SiI$_3$OC(CH$_3$)(CHC(CH$_3$)(O))* → acac* + SiI$_3$* on the Si-terminated (011) surface of MnP-type RhSi (b < a < c), acac: acetylacetonate
functional: harmonic transition-state theory on r²SCAN+rVV10//rev-vdW-DF2
remark: the same calculation in rev-vdW-DF2 missed its lab check on barriers; only an estimate, as no saddle converged; a reactant or product has no intact minimum; further bonds break past the saddle
log10 of the probability of reaction per surface impingement from the gas at 300 °C: 0.0

porous organosilicate glass (SiCOH) with two methyl groups to three Si (modelled as Si27C18O45H54), one H2O molecule
functional: transition-state theory on r²SCAN on r²SCAN+rVV10 geometries
remark: the same calculation in r2SCAN+rVV10 missed its lab check on average over such films; the glass is a bond-switching model; may hold only below about 10^5 Pa; uncertain by an order of magnitude or more; a real film may be far more permeable; in some cells one of the path's saddles is unconfirmed, so the barrier may be too low, or a lower path may be missing
log10 P (P in mol m⁻¹ s⁻¹ Pa⁻¹, dilute gas, 25 °C, median of 5 cells): -12.4

the gas-phase protolysis SiH3N(CH3)2 + HCl → SiH3Cl + HN(CH3)2
functional: PBE0-D3(BJ)//ωB97X-D3(BJ)
remark: the same calculation in ωB97M-V missed its lab check on activation energies
activation enthalpy ΔH‡ at 298 K for the singlet pathway from isolated reactants: -32.0 kJ/mol

α-cristobalite SiO2(101) with 4.9 single silanols per nm², N atom (in C8H26N4Zr; bonded to 2 C and Zr; one of 2 alike) of reacted Zr(NMe2)4 (turned into C8H26N4Zr (with H2 from the slab, on O)), coverage 0.61 per nm²
functional: r²SCAN ΔSCF on r²SCAN+rVV10 geometries
remark: its lab check passed, but had no case like this; other products may be lower
N 1s core-level binding energy (CLBE, from the surface's pre-adsorption vacuum level, aligned to one measured peak): 403.41 eV

cubic Al$_3$Sc (Pm-3m, no. 221), freestanding [111]-oriented nanowire, 0.78 nm in diameter,, 20 atoms per unit cell, composition Al$_{15}$Sc$_5$, T = 300 K, transport along the wire axis, projected onto atomic spheres
functional: DFT-r2SCAN
remark: magnetic here, unlike the bulk, perhaps spuriously; another spin state competes
G$_{undercoordinated}$/G$_{total}$ (ballistic): 95.0 %

rutile TiO2 with 2 Al for Ti and 1 O vacancy in 8 formula units, lowest arrangement found, (101) film at +1% biaxial strain, space group P1, the ideal rutile cell's axes, single domain at 0 K and fixed strain
functional: r²SCAN+rVV10 with PBEsol's Born charges and ε∞
remark: this method missed its lab check; undoped rutile TiO2 comes out much too soft
mean zero-frequency dielectric permittivity ε(0): 43.1
through-thickness static relative permittivity: 60.4
static dielectric constant ε$_0$ in the a direction: 28.2
static ε$_r$ along b: 28.7
total (ionic + electronic) dielectric constant in the c direction: 72.5

regular O atom near the a-SiO$_2$/a-InGaZnO$_4$ interface, 1.6 Å into the amorphous SiO2 from interface 1, total charge +1, reaction: O-H → H on another O, sought towards the channel's middle
functional: DFT-HSE06
remark: one path at one site in one model; not checked against measurements
forward reaction barrier: 0.17 eV
reverse activation energy: 0.53 eV
energy of the final state relative to the initial state: -0.37 eV

tetragonal BaTiO3 (P4mm), La on Ti's site
functional: DFT-r2SCAN
remark: the perfect host is probably unstable at 0 K
lanthanum Bader net charge at a total defect charge of -1: 2.03 e

a-In–Ga–Zn–O with cation ratio In:Ga:Zn = 1:3:6, Zn atom (bonded to 5 O; 3.83 Å from the defect) at an O vacancy holding one H (charge +1; as H on metal; the missing O was bonded to 2 Ga and 2 Zn; nearest metals Ga at 1.9 Å, Zn at 2.1 Å, Zn at 2.5 Å, Ga at 3.0 Å and Zn at 3.1 Å)
functional: HSE06 on r²SCAN geometries
remark: such values missed their lab check; a learned potential made the glass
⁶⁷Zn quadrupole coupling constant (C_Q): -25.8 MHz

a-InGaZnO$_4$ (low density, 5.53 g/cc), O atom (bonded to 2 In and 1 Ga; 3.82 Å from the defect) at an O vacancy holding two H (charge +2; as one H on metal and a hydroxyl; the missing O was bonded to 1 In, 1 Ga and 1 Zn; nearest metals Zn at 1.9 Å, In at 2.1 Å, Ga at 2.7 Å, Zn at 3.4 Å and Zn at 3.4 Å)
functional: DFT-r2SCAN
remark: such values missed their lab check; a learned potential made the glass
¹⁷O quadrupole coupling constant (C_Q): 3.71 MHz
asymmetry parameter of the nuclear quadrupole interaction: 0.50

Al(C$_2$H$_5$)Br adsorbed on the Al-terminated Al$_3$Ti(110) surface
functional: rev-vdW-DF2
net Bader charge of the adsorbate: -0.54 e
work-function difference between the surface with and without the adsorbate, one adsorbate per 1.4 nm²: 0.09 eV
highest-frequency harmonic mode of the adsorbate: 2981 cm-1

HfHCl* dissociation to HfH* + Cl* on the HfN(100) surface exposing both Hf and N
functional: optB88-vdW//rev-vdW-DF2
remark: the same calculation in rev-vdW-DF2 missed its lab check; the program warned about an electronic state
E$_{TS}$ − E$_{IS}$, with the adsorbed reactant as initial state: 1.06 eV

cubic RuSi (Pm-3m, no. 221), tensile axis ∥ [110], all other σ$_{ij}$ = 0
functional: DFT-r2SCAN
remark: past the first instability in r2SCAN
length of the most stretched Ru–Si bond at 22.5% tensile strain: 2.907 Å
length of the most stretched Ru–Si bond at 25% tensile strain: 2.951 Å
length of the most stretched Ru–Si bond at 27.5% tensile strain: 2.996 Å
length of the most stretched Ru–Si bond at 30% tensile strain: 3.041 Å

a-In–Ga–Zn–O with cation ratio In:Ga:Zn = 3:1:1, Zn atom (bonded to 4 O; 3.27 Å from the defect) at an O vacancy holding two H (charge 0; as two H on metals; the missing O was bonded to 3 In and 1 Ga; nearest metals Ga at 1.8 Å, In at 2.3 Å, In at 2.7 Å, In at 2.7 Å and In at 3.4 Å)
functional: DFT-r2SCAN
remark: not checked against measurements; a learned potential made the glass; with the core hole its sign may differ
initial-state Zn 1s core-level binding energy shift relative to the Zn average in the defect-free film: -0.04 eV
initial-state Zn 1s core-level shift (CLS) from the same atom's binding energy in the pristine structure: 0.08 eV

gaseous MgBr(OH), name: bromo(hydroxo)magnesium
functional: binary-encounter-Bethe (BEB) theory on Hartree-Fock orbitals with an ωB97M-V threshold
remark: not checked against measurements
total ionisation cross section σ$_{ion}$ for 12 eV electrons: 0.427 Å²
total ionisation cross section σ$_{ion}$ for 15 eV electrons: 1.92 Å²
total ionisation cross section σ$_{ion}$ for 20 eV electrons: 4.07 Å²
total ionisation cross section σ$_{ion}$ for 30 eV electrons: 6.58 Å²
total ionisation cross section σ$_{ion}$ for 50 eV electrons: 8.30 Å²
total ionisation cross section σ$_{ion}$ for 70 eV electrons: 8.47 Å²

bilayer of WSSe (S-W-Se from the bottom) on MoSSe (Se-Mo-S from the bottom) in AbA CaC stacking, stacking listed bottom to top, anions in uppercase, layers strained to a common in-plane lattice constant
functional: HSE06 on r²SCAN+rVV10 geometries
remark: not checked against measurements
calculated E$_g$: 1.4 eV

gas-phase reaction AlH2(NMe2) → AlH + HNMe2
functional: ωB97M-V//PBE0-D3(BJ)
remark: not checked against measurements
ΔH_298K for the reaction: 208.8 kJ/mol
reaction Gibbs energy, Δ$_r$G, at T = 298 K and p = 1 bar: 165 kJ/mol
reaction Gibbs energy, Δ$_r$G, at T = 500 K and p = 1 bar: 136 kJ/mol
reaction Gibbs energy, Δ$_r$G, at T = 700 K and p = 1 bar: 108 kJ/mol

gas-phase dissociative ionization e⁻ + Al(NMe2)3 → Al(NMe2)2⁺ + NMe2 + 2 e⁻
functional: ωB97M-V//ωB97X-D3(BJ)
remark: not checked against measurements
thermochemical threshold at 0 K: 10.22 eV

Ge(100)(2×1) with 0.5 ML SH and 0.5 ML H paired on each dimer, with SH confined to one side of the row, surface S atom (bonded to Ge, and to Si of the adsorbate; accepting an H bond from S; 0.1 Å below the adsorbate-free surface's top heavy atom) beside the adsorbed product of the step S-H* + SiMe3(NMe2) → S-SiMe3* + HNMe2, adsorbed at an areal density of 0.78/nm²
functional: r²SCAN+rVV10
remark: the product may have lower forms
bond length d(S-Ge): 2.25 Å
substrate–adsorbate bond distance d(S–Si): 2.17 Å
accepted H-bond length (H···acceptor, S donor): 2.65 Å

Si(100)-(2×1), with one H on each dimer atom, B atom (bonded to 4 H, and to Si of the surface) of intact adsorbed BH3, coverage 0.85 per nm²
functional: HSE06 ΔSCF on r²SCAN+rVV10 geometries
remark: its lab check passed, but had no case like this
B 1s core-level binding energy (CLBE, from the surface's pre-adsorption vacuum level, aligned to one measured peak): 192.80 eV

Al (Fm-3m), free-standing 1.79 nm thick (100) film, 9 atomic layers
functional: PBEsol on rescaled r²SCAN geometries
remark: not checked against measurements
excess energy with respect to bulk at 0 K: 0.124 eV atom⁻¹
surface excess energy based on nominal area at 0 K: 1.10 J m⁻²

clean (0001) face of Al$_2$O$_3$ in the alpha phase, surface Al atom (bonded to 3 O, and to N of the adsorbate; 0.5 Å above the adsorbate-free surface's top heavy atom) beside the adsorbed product of the step SiMe2(NMe2)2 → SiMe2(NMe2)* + NMe2*, adsorbed at an areal density of 0.73/nm²
functional: r²SCAN ΔSCF on r²SCAN+rVV10 geometries
remark: its lab check passed, but had no case like this; its calibration, in a metal, may not carry over; the product may have lower forms
Al 2p3/2 core-level binding energy (CLBE, from the surface's pre-adsorption vacuum level, aligned to one measured peak): 77.14 eV

SiO$_2$/Si(001), O atom (bonded to 2 Si at 1.62 to 1.65 Å with an angle of 137°; 2.2 Å from the defect's centre; 1.9 Å into the amorphous SiO2 from the interface) at a Si dangling bond (backed by three O) with added Cl (charge 0; 2.9 Å into the amorphous SiO2 from the interface) in a stack
functional: HSE06 ΔSCF
remark: atoms' shifts narrowly missed their lab check; one small model of the interface
O 1s binding energy shift relative to the average inside the defect-free amorphous SiO$_2$: -0.33 eV

one Sb atom on free-standing pristine monolayer 1T-PtS2
functional: r²SCAN+rVV10
remark: not checked against measurements
permeation barrier across the sheet, referenced to the landing site: 3.01 eV

bare Ru(0001), reaction Ru(tmm)(CO)3 → C7H5O3Ru* + H* (by C-H scission; Ru(tmm)(CO)3 = tricarbonyl(trimethylenemethane)ruthenium) at a full inhibitor layer of 1,3-dimethylimidazol-2-ylidene (bound by IMe → C5H7N2* + ½ H2; 3.8 per nm²), 1.57 nm² cell
functional: optB88-vdW//r²SCAN+rVV10
remark: not checked against measurements; from a constrained structure, not a true saddle
apparent barrier (transition state vs. separated reactants): 3.76 eV
activation barrier from the adsorbed state: 4.40 eV
change in transition-state energy on inhibition, inhibited minus uninhibited, most favourable site on each surface: 6.48 eV

Fe adatom defect in free-standing monolayer WSe$_2$ (2H phase)
functional: dielectric-dependent range-separated hybrid r²SCAN
remark: a charge is only barely stable; such values missed their lab check
acceptor ionization energy (0/-): 2.55 eV
E$_c$ − ε(0/-): 0.02 eV
(0/-1) charge transition level relative to the vacuum level: -3.21 eV

cubic Mo (Im-3m, no. 229), interstitial N atom ($\mathrm{N_{i}}$), N at its preferred site, with 6 Mo in its coordination shell
functional: DFT-r2SCAN
d$_{min}$(N-Mo): 1.94 Å
N offset from the nearest ideal Mo position: 1.58 Å

the gas-phase dissociative electron attachment e⁻ + SiMe2I2 → SiMeI2⁻ + CH3
functional: PBE0-D3(BJ)//ωB97X-D3(BJ)
remark: not checked against measurements
thermochemical threshold at 0 K: 1.16 eV

single Ir atom on freestanding pristine monolayer 1T-SnS$_2$, saddle-point geometry for through-sheet diffusion
functional: r²SCAN+rVV10
deformation energy, E$_{def}$, of the 2D sheet: 4.94 eV

HCOOH on an otherwise clean Co(0001) surface, intact molecule, surface coverage 1.19 nm^-2
functional: r²SCAN+rVV10
net Bader charge of the adsorbate: -0.07 e
change in work function on adsorption (ΔΦ): -0.81 eV
absolute Hirshfeld spin moment of the adsorbate: 0.05 μ_B

ZrO$_2$ with an amorphous structure, reaction Zr-O + H2 → Zr-H + H-O of one molecule with one Zr-O bond, single site chosen for a low-energy product: bond length 2.16 Å, Zr under attack bound to 6 O, departing O bound to 3 Zr with angles of 101° and 102° to that bond
functional: transition-state theory on r²SCAN+rVV10
remark: not checked against measurements; a learned potential made the glass; other bonds change too; the search is unsure in glasses with a metal; the attacked bond doesn't fully break; includes a lasting rearrangement of the glass; no tunnelling or back reaction
base-10 logarithm of the per-bond reaction rate in s⁻¹ under equilibrium with the gas phase (p = 1 bar, T = 400 °C): -3.5
base-10 logarithm of the per-bond reaction rate in s⁻¹ under equilibrium with the gas phase (p = 1 bar, T = 900 °C): 0.6

the reaction CH3CHCHC* → CH2CHCHC* + H* on Si-terminated C49-TiSi2(021) (axes a < c < b)
functional: rev-vdW-DF2
remark: this method missed its lab check
E$_{TS}$ − E$_{IS}$, with the adsorbed reactant as initial state: 1.46 eV